Relaxed structures from a DFT study of Mo on Zn's site in MgZn7Se8 (F-43m)

They can include metastable forms and reference structures, such as a clean host or a free molecule. Learned potentials proposed many of the starting structures, and made any amorphous part.

A periodic cell (Mg4MoSe32Zn27, charge +4), relaxed in r2SCAN with forces of up to 0.16 eV/Å left:
64
Lattice="0 11.4043 0 -11.4043 0 0 0 0 11.4043" pbc="T T T"
Zn -8.578 2.826 0.007
Zn -2.829 2.82 0.004
Zn -0.023 5.71 0.013
Zn -8.583 8.574 0.003
Zn -2.821 8.584 0.001
Zn -5.695 11.38 0.016
Se -4.265 1.427 1.422
Se -7.154 4.249 1.429
Se -1.433 4.262 1.426
Se -9.977 7.139 1.42
Se -4.233 7.171 1.429
Se -7.143 9.97 1.428
Se -1.445 9.959 1.445
Se -9.948 1.456 1.457
Zn -5.822 2.732 2.725
Zn -8.674 5.58 2.721
Zn -2.737 5.825 2.733
Zn -5.579 8.666 2.735
Zn -0.008 2.825 2.825
Zn -0.001 8.581 2.82
Zn -8.579 11.396 2.825
Zn -2.823 11.402 2.82
Se -7.157 1.433 4.233
Se -9.971 4.247 4.233
Se -1.433 7.171 4.23
Se -4.234 9.971 4.229
Se -1.424 1.428 4.257
Se -4.331 4.327 4.327
Se -7.077 7.076 4.327
Se -9.976 9.979 4.257
Zn -8.728 2.676 5.534
Zn -2.737 8.668 5.576
Mo -5.678 5.724 5.668
Mg -0.002 5.712 5.69
Mg -5.694 11.401 5.689
Zn -0.018 11.385 5.687
Zn -2.726 2.728 5.821
Zn -8.675 8.677 5.819
Se -7.018 4.385 7.01
Se -9.99 1.413 7.141
Se -1.434 4.25 7.15
Se -4.328 7.076 7.073
Se -1.429 9.974 7.137
Se -4.238 1.43 7.154
Se -9.971 7.169 7.155
Se -7.154 9.967 7.15
Zn -0.011 2.828 8.572
Zn -0.011 8.576 8.577
Zn -8.576 11.39 8.571
Zn -2.829 11.392 8.577
Zn -5.543 2.673 8.722
Zn -2.728 5.578 8.67
Zn -8.723 5.857 8.712
Zn -5.824 8.675 8.671
Se -1.459 1.456 9.941
Se -9.947 9.944 9.94
Se -7.146 1.412 9.987
Se -4.239 4.243 9.967
Se -9.989 4.261 9.985
Se -1.429 7.142 9.972
Se -7.163 7.164 9.964
Se -4.262 9.976 9.972
Mg -11.396 0.007 11.391
Mg -5.694 5.712 11.402

A periodic cell (Mg4MoSe32Zn27, charge +2, atomic moments summing to 1.8 μB), relaxed in r2SCAN with forces of up to 0.21 eV/Å left:
64
Lattice="0 11.4043 0 -11.4043 0 0 0 0 11.4043" pbc="T T T"
Zn -2.836 2.825 0.005
Zn -8.578 8.567 0.003
Zn -2.836 8.568 0.002
Se -4.275 1.427 1.428
Se -7.165 4.238 1.436
Se -1.424 4.272 1.417
Se -9.977 7.129 1.428
Se -4.238 7.166 1.444
Se -7.133 9.979 1.417
Se -1.451 9.953 1.445
Se -9.946 1.458 1.454
Zn -5.775 2.792 2.793
Zn -0.012 2.828 2.831
Zn -8.612 5.628 2.793
Zn -2.793 5.758 2.787
Zn -5.646 8.612 2.787
Zn -0.011 8.567 2.829
Zn -8.576 11.392 2.83
Zn -2.837 11.393 2.83
Se -7.17 1.438 4.232
Se -9.966 4.234 4.232
Se -1.449 7.164 4.234
Se -4.239 9.956 4.234
Se -1.433 1.425 4.269
Se -4.273 4.268 4.271
Se -7.136 7.131 4.27
Se -9.979 9.971 4.268
Zn -8.608 2.796 5.628
Zn -2.793 8.611 5.639
Zn -11.401 0.002 5.698
Mg -5.698 0.002 5.696
Mg -11.403 5.705 5.696
Mo -5.682 5.722 5.681
Zn -2.795 2.789 5.771
Zn -8.616 8.609 5.769
Se -9.968 1.435 7.126
Se -7.104 4.3 7.103
Se -4.272 7.132 7.135
Se -1.423 9.979 7.126
Se -4.235 1.439 7.167
Se -1.441 4.239 7.159
Se -9.965 7.168 7.166
Se -7.164 9.962 7.158
Zn -5.631 2.794 8.608
Zn 0 2.83 8.565
Zn -2.794 5.628 8.61
Zn -8.611 5.773 8.608
Zn -5.776 8.609 8.61
Zn -0.01 8.568 8.571
Zn -8.572 11.402 8.565
Zn -2.835 11.391 8.571
Se -1.458 1.455 9.942
Se -9.948 9.947 9.942
Se -7.133 1.433 9.963
Se -4.236 4.235 9.963
Se -9.971 4.27 9.963
Se -1.432 7.13 9.973
Se -7.168 7.167 9.962
Se -4.274 9.972 9.973
Mg -11.399 0.005 11.396
Zn -5.705 0.003 11.395
Zn -8.573 2.831 11.395
Zn -11.401 5.699 11.394
Mg -5.699 5.704 11.401

A periodic cell (Mg4MoSe32Zn27), relaxed in r2SCAN:
64
Lattice="0 11.4043 0 -11.4043 0 0 0 0 11.4043" pbc="T T T"
Zn -8.556 2.846 0.006
Zn -2.851 8.556 0.005
Se -4.275 1.417 1.417
Se -1.42 4.266 1.413
Se -9.986 7.13 1.416
Se -7.14 9.983 1.412
Se -1.454 9.952 1.447
Se -9.946 1.46 1.459
Se -7.159 4.246 1.45
Se -4.24 7.166 1.456
Zn -5.702 2.839 2.833
Zn -8.568 5.7 2.833
Zn -2.832 5.702 2.829
Zn -5.705 8.574 2.829
Zn -0.016 8.551 2.841
Zn -2.855 11.389 2.844
Zn -8.558 0.004 2.851
Zn -11.403 2.847 2.853
Se -7.162 1.46 4.238
Se -9.944 4.241 4.239
Se -1.458 7.163 4.239
Se -4.242 9.946 4.241
Se -1.423 1.416 4.265
Se -4.266 4.274 4.264
Se -7.131 7.136 4.262
Se -9.987 9.982 4.263
Mg -5.698 0.007 5.698
Zn -8.572 2.831 5.702
Zn -2.834 2.837 5.694
Mg -11.398 5.706 5.697
Mo -5.697 5.707 5.697
Zn -8.567 8.568 5.69
Zn -2.831 8.573 5.702
Zn -0.003 11.399 5.694
Se -9.985 1.416 7.132
Se -7.136 4.266 7.136
Se -4.265 7.138 7.13
Se -7.156 9.946 7.149
Se -1.417 9.986 7.136
Se -4.24 1.464 7.159
Se -1.455 4.247 7.152
Se -9.94 7.163 7.157
Zn -0.016 2.845 8.547
Zn -8.553 11.385 8.546
Zn -2.86 0.004 8.552
Zn -5.702 2.832 8.573
Zn -8.574 5.699 8.57
Zn -2.835 5.7 8.563
Zn -11.399 8.543 8.552
Zn -5.703 8.566 8.561
Se -1.462 1.455 9.942
Se -4.24 4.243 9.943
Se -7.161 7.161 9.94
Se -9.947 9.943 9.941
Se -7.137 1.416 9.979
Se -9.987 4.265 9.979
Se -1.421 7.134 9.98
Se -4.272 9.982 9.979
Mg -11.398 0.005 11.398
Zn -2.859 2.842 11.395
Mg -5.698 5.707 11.399
Zn -0.004 5.703 11.399
Zn -8.56 8.543 11.392
Zn -5.701 11.398 11.399

A periodic cell (Mg4MoSe32Zn27, atomic moments summing to 1.6 μB), relaxed in r2SCAN with forces of up to 0.20 eV/Å left:
64
Lattice="0 11.4043 0 -11.4043 0 0 0 0 11.4043" pbc="T T T"
Zn -8.557 2.845 0.009
Zn -0.01 5.705 0.011
Zn -5.7 11.388 0.008
Se -4.272 1.435 1.417
Se -7.16 4.249 1.447
Se -1.415 4.265 1.417
Se -9.975 7.133 1.42
Se -4.228 7.18 1.434
Se -7.14 9.983 1.416
Se -1.457 9.951 1.446
Se -9.944 1.457 1.459
Zn -8.557 0.001 2.847
Zn -2.836 0.013 2.838
Zn -5.722 2.842 2.832
Zn -11.39 2.854 2.848
Zn -8.533 5.727 2.842
Zn -2.819 5.727 2.809
Zn -5.68 8.586 2.814
Zn 0 8.563 2.836
Se -7.165 1.459 4.242
Se -9.932 4.254 4.231
Se -4.248 4.307 4.224
Se -1.445 7.173 4.23
Se -4.231 9.966 4.223
Se -1.412 1.432 4.269
Se -7.075 7.148 4.254
Se -9.975 9.978 4.266
Mg -5.694 0.004 5.697
Zn -8.616 2.797 5.691
Zn -2.843 2.865 5.675
Mg -11.399 5.706 5.695
Zn -8.533 8.555 5.673
Zn -2.824 8.591 5.675
Zn -0.01 11.385 5.693
Mo -5.765 5.603 5.793
Se -10.009 1.395 7.139
Se -4.235 1.474 7.147
Se -9.93 7.167 7.147
Se -4.251 7.171 7.092
Se -7.158 9.95 7.149
Se -1.415 9.982 7.133
Se -1.453 4.245 7.154
Se -7.272 4.138 7.269
Zn -2.852 0.004 8.535
Zn -2.844 5.719 8.535
Zn -11.391 8.55 8.54
Zn -8.557 11.385 8.549
Zn -5.682 2.793 8.609
Zn -0.022 2.84 8.556
Zn -8.617 5.714 8.61
Zn -5.723 8.564 8.556
Se -1.47 1.451 9.944
Se -4.234 4.253 9.931
Se -7.163 7.16 9.945
Se -9.948 9.941 9.941
Se -7.139 1.396 9.999
Se -10.01 4.258 10.003
Se -1.412 7.13 9.964
Se -4.273 9.981 9.961
Mg -11.4 0.003 11.399
Zn -2.849 2.859 11.393
Mg -5.694 5.705 11.399
Zn -8.559 8.553 11.396
Zn -2.836 8.561 11.38

A periodic cell (Mg4MoSe32Zn27, charge -2), relaxed in r2SCAN with forces of up to 0.21 eV/Å left:
64
Lattice="0 11.4043 0 -11.4043 0 0 0 0 11.4043" pbc="T T T"
Zn -0.014 5.679 0.005
Zn -5.725 11.389 0.005
Se -4.282 1.421 1.407
Se -9.933 1.471 1.44
Se -1.413 4.239 1.409
Se -7.152 4.252 1.448
Se -9.982 7.122 1.406
Se -7.166 9.99 1.409
Se -4.233 7.176 1.455
Se -1.459 9.945 1.451
Zn -8.556 0.014 2.849
Zn -2.854 0.009 2.848
Zn -11.39 2.849 2.849
Zn -5.657 2.884 2.849
Zn -8.521 5.748 2.849
Zn -2.845 5.67 2.831
Zn -11.394 8.551 2.847
Zn -5.736 8.563 2.838
Se -7.146 1.472 4.228
Se -9.931 4.257 4.228
Se -1.463 7.169 4.227
Se -4.232 9.94 4.232
Se -1.412 1.424 4.276
Se -4.3 4.338 4.298
Se -7.066 7.102 4.299
Se -9.981 9.992 4.277
Mg -5.689 0.003 5.688
Zn -8.591 2.812 5.69
Zn -2.851 2.885 5.656
Mg -11.401 5.715 5.687
Zn -2.85 8.549 5.734
Zn -8.519 8.553 5.656
Zn -0.017 11.388 5.718
Mo -5.822 5.58 5.814
Se -9.994 1.408 7.13
Se -4.231 1.474 7.143
Se -1.452 4.254 7.149
Se -4.311 7.094 7.066
Se -9.93 7.173 7.142
Se -7.148 9.951 7.148
Se -1.419 9.985 7.157
Se -7.257 4.147 7.26
Zn -8.536 0.001 8.53
Zn -2.855 0.011 8.546
Zn -11.402 2.864 8.53
Zn -2.853 5.747 8.52
Zn -11.391 8.55 8.546
Zn -5.656 8.55 8.52
Zn -5.688 2.813 8.594
Zn -8.593 5.715 8.593
Se -1.447 1.464 9.93
Se -4.228 4.257 9.933
Se -7.146 7.175 9.931
Se -9.938 9.957 9.93
Se -7.136 1.409 9.986
Se -9.996 4.267 9.987
Se -1.409 7.125 9.974
Se -4.28 9.995 9.974
Mg -11.401 0.003 11.399
Zn -2.852 2.844 11.389
Zn -8.534 2.869 11.388
Mg -5.69 5.715 11.399
Zn -8.558 8.551 11.387
Zn -2.853 8.553 11.379

A periodic cell (Mg4MoSe32Zn27, charge -2, atomic moments summing to 1.3 μB), relaxed in r2SCAN with forces of up to 0.17 eV/Å left:
64
Lattice="0 11.4043 0 -11.4043 0 0 0 0 11.4043" pbc="T T T"
Zn -0.023 5.707 0.014
Zn -5.697 11.38 0.014
Se -4.274 1.426 1.409
Se -9.937 1.467 1.447
Se -1.421 4.248 1.413
Se -9.978 7.13 1.409
Se -4.23 7.175 1.442
Se -7.156 9.983 1.414
Se -7.157 4.247 1.452
Se -1.456 9.947 1.452
Zn -2.845 0.014 2.837
Zn -5.662 2.88 2.848
Zn -8.525 5.742 2.848
Zn -2.84 5.688 2.831
Zn -11.39 8.558 2.837
Zn -5.717 8.565 2.833
Zn -8.551 0.013 2.853
Zn -11.391 2.853 2.853
Se -7.154 1.47 4.234
Se -9.934 4.25 4.235
Se -1.448 7.171 4.227
Se -4.231 9.955 4.228
Se -1.417 1.427 4.267
Se -4.264 4.317 4.262
Se -7.087 7.139 4.262
Se -9.977 9.987 4.267
Mg -5.699 0.002 5.697
Zn -8.597 2.807 5.699
Zn -2.85 2.88 5.661
Mg -11.402 5.705 5.697
Zn -8.524 8.553 5.661
Zn -2.843 8.559 5.713
Zn -0.022 11.381 5.689
Mo -5.799 5.605 5.793
Se -10.014 1.389 7.127
Se -4.269 7.134 7.086
Se -1.421 9.982 7.148
Se -4.239 1.472 7.15
Se -1.457 4.25 7.154
Se -9.932 7.165 7.15
Se -7.154 9.947 7.153
Se -7.269 4.135 7.267
Zn -2.86 0.012 8.543
Zn -0.002 2.865 8.53
Zn -2.851 5.742 8.524
Zn -11.391 8.544 8.543
Zn -5.662 8.552 8.524
Zn -8.538 11.402 8.53
Zn -5.702 2.806 8.598
Zn -8.598 5.702 8.598
Se -1.453 1.462 9.934
Se -4.239 4.251 9.932
Se -7.152 7.165 9.931
Se -9.942 9.951 9.934
Se -7.133 1.388 10.008
Se -10.016 4.27 10.008
Se -1.414 7.134 9.972
Se -4.27 9.989 9.972
Mg -11.403 0.001 11.402
Zn -8.534 2.869 11.394
Zn -2.86 2.851 11.384
Mg -5.699 5.705 11.401
Zn -8.552 8.543 11.384
Zn -2.842 8.562 11.383

A periodic cell (Mg4MoSe32Zn27, charge -1, atomic moments summing to 3.9 μB), relaxed in r2SCAN with forces of up to 0.20 eV/Å left:
64
Lattice="0 11.4043 0 -11.4043 0 0 0 0 11.4043" pbc="T T T"
Zn -8.533 2.87 0.017
Zn -2.86 8.543 0.017
Se -4.263 1.398 1.387
Se -1.397 4.255 1.394
Se -10.006 7.141 1.386
Se -1.455 9.948 1.446
Se -7.148 10.007 1.393
Se -9.936 1.467 1.45
Se -7.147 4.256 1.471
Se -4.243 7.16 1.47
Zn -5.667 2.835 2.833
Zn -8.569 5.737 2.831
Zn -2.811 5.685 2.821
Zn -5.718 8.593 2.82
Zn -0.008 8.551 2.842
Zn -2.852 11.395 2.842
Zn -8.554 0.011 2.852
Zn -11.392 2.849 2.852
Se -7.159 1.471 4.235
Se -9.933 4.246 4.235
Se -4.124 4.155 4.157
Se -1.458 7.17 4.239
Se -7.251 7.281 4.155
Se -4.234 9.946 4.239
Se -1.395 1.395 4.26
Se -10.01 10.009 4.26
Mo -5.772 5.635 5.618
Mg -5.696 0.008 5.696
Zn -8.572 2.831 5.727
Zn -2.811 2.815 5.697
Mg -11.396 5.708 5.696
Zn -8.589 8.594 5.696
Zn -2.846 8.558 5.73
Zn -0.014 11.39 5.721
Se -10.002 1.401 7.139
Se -4.234 1.459 7.168
Se -1.448 4.245 7.161
Se -9.944 7.169 7.168
Se -4.211 7.193 7.185
Se -7.158 9.955 7.16
Se -1.417 9.986 7.15
Se -7.242 4.161 7.257
Zn -2.844 5.727 8.546
Zn -5.677 8.559 8.546
Zn -8.549 0.001 8.554
Zn -5.72 2.821 8.585
Zn -11.402 2.854 8.554
Zn -8.583 5.683 8.585
Zn -0.007 8.541 8.565
Zn -2.862 11.395 8.565
Se -1.457 1.458 9.936
Se -4.236 4.248 9.934
Se -7.157 7.167 9.933
Se -9.945 9.947 9.936
Se -7.141 1.408 10.005
Se -9.995 4.263 10.005
Se -1.424 7.136 9.995
Se -4.268 9.979 9.995
Mg -11.398 0.006 11.397
Zn -2.855 2.852 11.385
Mg -5.696 5.708 11.396
Zn -0.011 5.695 11.393
Zn -8.551 8.549 11.385
Zn -5.708 11.393 11.393

A periodic cell (Mg4MoSe32Zn27, charge +1, atomic moments summing to 0.9 μB), relaxed in r2SCAN with forces of up to 0.25 eV/Å left:
64
Lattice="0 11.4043 0 -11.4043 0 0 0 0 11.4043" pbc="T T T"
Zn -2.844 8.562 0.003
Se -4.271 1.42 1.42
Se -7.165 4.243 1.443
Se -1.427 4.272 1.418
Se -9.977 7.132 1.425
Se -4.237 7.164 1.449
Se -7.135 9.985 1.412
Se -1.451 9.95 1.445
Se -9.947 1.458 1.453
Zn -5.739 2.811 2.809
Zn -0.008 2.833 2.838
Zn -8.59 5.661 2.815
Zn -2.818 5.731 2.815
Zn -5.673 8.595 2.804
Zn -0.01 8.562 2.836
Zn -8.571 11.397 2.836
Zn -2.842 11.391 2.834
Se -7.17 1.447 4.231
Se -9.958 4.235 4.232
Se -1.452 7.164 4.234
Se -4.238 9.952 4.235
Se -1.427 1.418 4.266
Se -4.27 4.241 4.269
Se -7.137 7.158 4.258
Se -9.984 9.978 4.267
Zn -11.403 0.002 5.697
Mg -5.7 0.003 5.696
Zn -8.591 2.813 5.666
Zn -2.81 2.809 5.737
Mg -11.401 5.705 5.696
Mo -5.69 5.718 5.69
Zn -8.594 8.589 5.735
Zn -2.808 8.594 5.67
Se -9.978 1.425 7.131
Se -7.124 4.258 7.124
Se -4.259 7.157 7.137
Se -1.419 9.987 7.13
Se -4.236 1.448 7.164
Se -1.448 4.245 7.159
Se -9.955 7.165 7.164
Se -7.162 9.955 7.159
Zn -5.668 2.811 8.59
Zn -0.006 2.837 8.557
Zn -8.589 5.738 8.585
Zn -2.816 5.661 8.588
Zn -5.737 8.589 8.591
Zn -0.005 8.559 8.56
Zn -8.566 11.397 8.559
Zn -2.845 11.399 8.562
Se -1.458 1.455 9.941
Se -9.95 9.945 9.942
Se -7.137 1.424 9.973
Se -4.238 4.238 9.952
Se -9.975 4.268 9.968
Se -1.429 7.133 9.974
Se -7.167 7.164 9.951
Se -4.271 9.981 9.979
Mg -11.4 0.004 11.396
Zn -5.702 0.002 11.396
Zn -8.565 2.838 11.402
Zn -2.845 2.833 11.4
Zn -11.403 5.701 11.397
Mg -5.699 5.705 11.4
Zn -8.568 8.559 11.399

A periodic cell (Mg4MoSe32Zn27, charge +1, atomic moments summing to 2.5 μB), relaxed in r2SCAN:
64
Lattice="0 11.4043 0 -11.4043 0 0 0 0 11.4043" pbc="T T T"
Zn -8.569 2.835 0.007
Zn -0.015 5.708 0.007
Zn -5.695 11.389 0.006
Se -4.271 1.438 1.42
Se -7.158 4.245 1.443
Se -1.424 4.274 1.418
Se -9.966 7.133 1.42
Se -4.228 7.176 1.432
Se -7.129 9.979 1.417
Se -1.449 9.954 1.445
Se -9.949 1.454 1.462
Zn -8.551 0.002 2.837
Zn -2.834 0.011 2.83
Zn -5.731 2.831 2.823
Zn -11.401 2.852 2.837
Zn -8.572 5.672 2.823
Zn -2.808 5.748 2.802
Zn -11.393 8.569 2.83
Zn -5.656 8.596 2.802
Se -7.161 1.46 4.24
Se -9.943 4.243 4.24
Se -4.251 4.318 4.248
Se -7.087 7.154 4.247
Se -1.437 7.174 4.225
Se -4.23 9.967 4.225
Se -1.425 1.439 4.267
Se -9.965 9.979 4.267
Zn -2.811 8.593 5.649
Mg -5.696 0.003 5.692
Zn -8.617 2.786 5.678
Zn -2.826 2.832 5.73
Mg -11.401 5.708 5.691
Zn -8.572 8.578 5.73
Zn -0.013 11.39 5.689
Mo -5.756 5.649 5.751
Se -10.005 1.398 7.134
Se -4.253 7.151 7.087
Se -1.425 9.979 7.118
Se -4.245 1.462 7.156
Se -7.229 4.175 7.233
Se -1.447 4.247 7.154
Se -9.942 7.159 7.156
Se -7.157 9.957 7.154
Zn -2.842 0.001 8.539
Zn -11.402 8.561 8.539
Zn -5.679 2.783 8.619
Zn -0.015 2.835 8.561
Zn -8.621 5.725 8.619
Zn -2.826 5.671 8.571
Zn -5.733 8.578 8.571
Zn -8.569 11.389 8.561
Se -1.466 1.45 9.942
Se -4.243 4.243 9.942
Se -7.16 7.161 9.942
Se -9.953 9.938 9.942
Se -7.14 1.397 10.001
Se -10.007 4.263 10.001
Se -1.423 7.135 9.959
Se -4.268 9.98 9.959
Mg -11.399 0.005 11.395
Zn -2.841 2.849 11.393
Mg -5.696 5.708 11.399
Zn -8.555 8.562 11.393
Zn -2.834 8.57 11.386

A periodic cell (Mg4MoSe32Zn27, charge +3, atomic moments summing to 0.9 μB), relaxed in r2SCAN with forces of up to 0.26 eV/Å left:
64
Lattice="0 11.4043 0 -11.4043 0 0 0 0 11.4043" pbc="T T T"
Zn -2.835 2.819 0.006
Zn -8.582 8.573 0.004
Zn -2.832 8.581 0.002
Se -4.279 1.421 1.419
Se -7.165 4.239 1.43
Se -1.431 4.264 1.421
Se -9.982 7.131 1.418
Se -4.238 7.167 1.431
Se -7.132 9.97 1.422
Se -1.448 9.956 1.446
Se -9.948 1.455 1.455
Zn -5.803 2.761 2.762
Zn -0.011 2.825 2.827
Zn -8.651 5.599 2.751
Zn -2.77 5.792 2.755
Zn -5.62 8.619 2.772
Zn -0.01 8.567 2.821
Zn -8.574 11.391 2.823
Zn -2.841 11.393 2.819
Se -7.171 1.432 4.237
Se -9.971 4.235 4.235
Se -1.44 7.162 4.228
Se -4.242 9.96 4.23
Se -1.433 1.421 4.257
Se -4.32 4.296 4.272
Se -7.091 7.09 4.278
Se -9.979 9.972 4.256
Zn -8.678 2.727 5.583
Zn -2.772 8.63 5.595
Mg -5.696 -0.001 5.691
Mo -5.677 5.719 5.676
Mg -0.001 5.707 5.69
Zn -0.018 11.384 5.69
Zn -2.75 2.743 5.805
Zn -8.662 8.654 5.807
Se -9.985 1.418 7.136
Se -7.04 4.346 7.095
Se -4.318 7.09 7.142
Se -7.163 9.968 7.15
Se -1.438 9.964 7.131
Se -4.23 1.425 7.16
Se -1.437 4.243 7.15
Se -9.977 7.168 7.161
Zn -5.59 2.747 8.642
Zn -0.017 2.827 8.565
Zn -2.756 5.597 8.645
Zn -5.806 8.628 8.626
Zn -0.019 8.562 8.579
Zn -8.576 11.392 8.57
Zn -2.842 11.379 8.581
Zn -8.667 5.812 8.653
Se -1.466 1.452 9.939
Se -9.953 9.941 9.94
Se -7.14 1.428 9.963
Se -4.237 4.236 9.964
Se -9.981 4.26 9.966
Se -1.435 7.132 9.981
Se -7.169 7.163 9.964
Se -4.282 9.965 9.973
Mg -11.4 0.006 11.392
Zn -8.579 2.823 11.396
Mg -5.699 5.704 11.4
Zn -0.012 5.694 11.401
Zn -5.711 11.395 11.396

A periodic cell (Mg4MoSe32Zn27, charge +4), relaxed in r2SCAN with forces of up to 0.12 eV/Å left:
64
Lattice="0 11.4043 0 -11.4043 0 0 0 0 11.4043" pbc="T T T"
Se -4.312 1.439 1.426
Se -9.979 7.163 1.418
Se -4.234 7.172 1.441
Se -1.445 9.935 1.447
Se -7.126 9.98 1.411
Se -9.964 1.522 1.524
Se -1.374 4.227 1.477
Se -7.158 4.25 1.451
Zn -8.442 5.838 2.722
Zn -3.033 11.226 2.671
Mo -11.399 2.878 2.824
Zn -5.729 2.859 2.843
Zn -5.718 8.533 2.841
Zn -0.028 8.538 2.842
Zn -2.982 5.828 2.979
Zn -8.441 11.255 2.976
Se -7.173 1.472 4.229
Se -1.307 1.534 4.169
Se -9.961 4.179 4.182
Se -1.454 7.17 4.242
Se -4.314 4.275 4.263
Se -7.132 7.125 4.287
Se -9.99 9.94 4.269
Se -4.251 9.928 4.256
Zn -5.709 5.727 5.728
Zn -8.53 8.545 5.736
Zn -2.868 8.534 5.726
Mg -5.708 11.402 5.705
Zn -8.441 2.727 5.85
Mg -0.045 5.763 5.751
Zn -3.032 3.03 5.879
Zn -11.241 11.232 5.874
Se -7.126 4.292 7.126
Se -4.286 7.134 7.129
Se -1.44 9.966 7.14
Se -9.99 1.434 7.166
Se -4.25 1.446 7.178
Se -1.445 4.256 7.17
Se -9.93 7.159 7.155
Se -7.159 9.953 7.152
Zn -2.867 5.731 8.54
Zn -5.715 8.561 8.546
Zn -5.72 2.861 8.57
Zn -0.029 2.861 8.567
Zn -8.529 5.737 8.551
Zn -11.381 8.536 8.569
Zn -8.531 11.37 8.56
Zn -2.866 11.381 8.573
Se -1.454 1.461 9.938
Se -9.98 4.284 9.943
Se -4.236 4.26 9.932
Se -7.153 7.169 9.937
Se -9.93 9.95 9.947
Se -7.132 1.414 9.98
Se -1.436 7.127 9.979
Se -4.285 9.977 9.972
Zn -2.983 2.725 11.277
Zn -8.441 2.981 11.264
Zn -11.275 5.824 11.283
Mg -0.046 11.354 11.344
Mg -5.697 5.723 11.384
Zn -8.529 8.556 11.37
Zn -2.866 8.565 11.375
Zn -5.709 11.378 11.379

A periodic cell (Mg4MoSe32Zn27, charge +2, atomic moments summing to 1.7 μB), relaxed in r2SCAN with forces of up to 0.24 eV/Å left:
64
Lattice="0 11.4043 0 -11.4043 0 0 0 0 11.4043" pbc="T T T"
Se -4.301 1.421 1.42
Se -1.444 4.288 1.414
Se -9.98 7.147 1.419
Se -7.135 9.98 1.419
Se -9.932 1.457 1.468
Se -7.155 4.246 1.456
Se -4.235 7.168 1.455
Se -1.456 9.936 1.45
Zn -5.707 2.852 2.85
Mo -0.008 2.872 2.831
Zn -8.499 5.771 2.783
Zn -0.019 8.547 2.849
Zn -2.906 11.348 2.772
Zn -2.918 5.758 2.925
Zn -5.697 8.559 2.853
Zn -8.502 11.324 2.933
Se -7.157 1.462 4.24
Se -9.932 4.235 4.246
Se -1.465 7.172 4.246
Se -4.228 9.952 4.244
Se -1.409 1.444 4.258
Se -4.301 4.282 4.281
Se -7.13 7.132 4.277
Se -9.983 9.95 4.282
Zn -5.713 5.723 5.723
Mg -0.039 5.746 5.739
Zn -8.535 8.548 5.73
Zn -2.867 8.548 5.72
Mg -5.691 11.402 5.704
Zn -8.502 2.769 5.782
Zn -2.906 2.929 5.758
Zn -11.333 11.344 5.761
Se -7.135 4.283 7.126
Se -4.282 7.134 7.132
Se -1.431 9.987 7.119
Se -9.983 1.42 7.156
Se -4.228 1.457 7.155
Se -1.456 4.252 7.17
Se -9.937 7.163 7.16
Se -7.149 9.95 7.156
Zn -5.698 2.85 8.546
Zn -2.86 5.717 8.546
Zn -11.397 8.56 8.546
Zn -0.019 2.853 8.558
Zn -8.542 5.728 8.557
Zn -5.708 8.556 8.551
Zn -8.536 11.376 8.558
Zn -2.867 11.385 8.557
Se -1.465 1.456 9.933
Se -4.235 4.247 9.938
Se -7.151 7.165 9.942
Se -9.937 9.946 9.944
Se -7.13 1.425 9.974
Se -9.98 4.283 9.959
Se -1.429 7.136 9.97
Se -4.282 9.975 9.973
Zn -2.918 2.777 11.347
Zn -8.499 2.918 11.334
Zn -11.347 5.768 11.339
Mg -5.695 5.712 11.395
Zn -8.542 8.549 11.378
Zn -2.86 8.56 11.389
Zn -5.714 11.383 11.383
Mg -0.039 11.368 11.361

A periodic cell (Mg4MoSe32Zn27), relaxed in r2SCAN with forces of up to 0.27 eV/Å left:
64
Lattice="0 11.4043 0 -11.4043 0 0 0 0 11.4043" pbc="T T T"
Zn -2.854 8.562 0.003
Se -9.904 1.432 1.426
Se -4.285 1.426 1.425
Se -1.432 4.297 1.404
Se -9.979 7.136 1.424
Se -4.245 7.168 1.45
Se -7.113 9.962 1.41
Se -7.155 4.25 1.452
Se -1.46 9.948 1.46
Mo -11.39 2.849 2.849
Zn -8.523 5.734 2.843
Zn -2.871 5.705 2.842
Zn -5.698 8.546 2.848
Zn -8.52 11.374 2.843
Zn -2.88 11.384 2.849
Zn -5.71 2.85 2.853
Zn -0.001 8.556 2.857
Se -7.162 1.458 4.242
Se -1.466 7.163 4.235
Se -1.452 1.409 4.295
Se -9.905 4.275 4.271
Se -4.283 4.278 4.275
Se -7.12 7.143 4.289
Se -4.25 9.933 4.251
Se -9.976 9.984 4.273
Mg -5.702 0.003 5.699
Zn -8.521 2.853 5.732
Zn -2.882 2.854 5.722
Zn -5.698 5.704 5.706
Mg -0.012 5.723 5.713
Zn -2.855 8.543 5.706
Zn -8.56 8.564 5.705
Zn -0.003 11.384 5.721
Se -9.978 1.428 7.124
Se -7.113 4.29 7.142
Se -4.279 7.131 7.131
Se -1.435 9.972 7.135
Se -4.249 1.449 7.173
Se -1.459 4.242 7.159
Se -9.94 7.168 7.161
Se -7.16 9.949 7.156
Zn -2.854 5.699 8.545
Zn -8.56 11.4 8.541
Zn -0.002 2.847 8.553
Zn -5.698 2.854 8.556
Zn -8.559 5.706 8.558
Zn -11.398 8.555 8.552
Zn -5.71 8.555 8.551
Zn -2.854 11.4 8.563
Se -1.468 1.468 9.944
Se -4.247 4.253 9.937
Se -7.163 7.165 9.941
Se -9.941 9.947 9.939
Se -7.121 1.414 9.962
Se -9.978 4.28 9.971
Se -1.44 7.143 9.963
Se -4.279 9.976 9.975
Zn -8.523 2.859 11.372
Zn -2.877 2.86 11.4
Mg -5.702 5.71 11.398
Zn -0.004 5.732 11.376
Zn -8.561 8.547 11.398
Zn -5.7 11.402 11.401
Mg -0.013 11.395 11.385
